Task: estimate the r2SCAN molecular dynamics result for one impact of a neutral 25 eV H atom on rearranged form of amorphous Al2O3 with F (incident along the normal, on a line that passes 1.32 Å from F 0.7 Å above the top and 1.45 Å from Al 0.5 Å below the top, slab at 0 K) (remark: one trajectory, not a mean; a learned potential made the glass).
Answer: largest recoil energy imparted to any one fluorine atom of the target 0.03 eV

Q: What does r2SCAN molecular dynamics give for one impact of a neutral 25 eV He atom on fluorinated m-HfO$_2$($\bar{1}$11) (18.3 F/nm²) (incident along the normal, aimed at a point 0.1 Å from the highest Hf atom, on a line that passes 0.54 Å from F 1.8 Å above the top and 0.10 Å from Hf at the top, slab at 0 K) (remark: one trajectory, not a mean)?
A: The largest recoil energy imparted to any one fluorine atom of the target is 6.14 eV.